Simulation summary

Q: What does ωB97X-D3(BJ) give for vapor-phase GeH2 insertion into a bond of SiBr4 producing GeH2BrSiBr3?
A: The Hirshfeld charge on the Si in the product is 0.19 e and the Hirshfeld charge on the Ge in the product is 0.22 e.